Calculated properties

- orthorhombic manganese iron cobalt germanide MnFe4Co6Ge [No. 44]: PET-OMat-S (machine-learned potential) shear modulus (Hill average) 81.65 GPa, Young's modulus (Hill average) 211.8 GPa, highest zone-centre vibration of the computed cell 288.4 cm⁻¹, energy of mixing from Mn5Co6Ge and Fe5Co6Ge in the Immm structure -4.577 meV/atom, Poisson's ratio (Hill average) 0.297, longitudinal speed of sound in a polycrystal 5.821 km/s